Compound	Symmetry	System	Method	Surface energy [J/m²]
(010) BaSr₂FeO₅ surface	Immm	8.8 Å thick film	r2SCAN	1.32
(101̄0) Fe₂Ge surface	P6̄2m	11.4 Å thick film	r2SCAN	1.57